First-principles data

compound & space group & system & method & calculated largest energy gap near the Fermi level [eV] & calculated ε(lowest unoccupied) − ε(highest occupied) [eV] \\
\hline
Zn8SSeTe6 & No. 25 & neutral Zn-site vacancy (V(Zn)) (next to 1 S, 1 Se and 2 Te), 32-atom cell & HSE & 2.111 & 0.000 \\